| Compound | Symmetry | Case | Theory | Remark | Enthalpy of solution from the pure element [eV] |
|---|---|---|---|---|---|
| Heusler Co2MnSi | Fm-3m | dilute C solute on Si's site | r2SCAN meta-GGA | with a chemical potential of -1.51 eV for the replaced atom | 3.42 |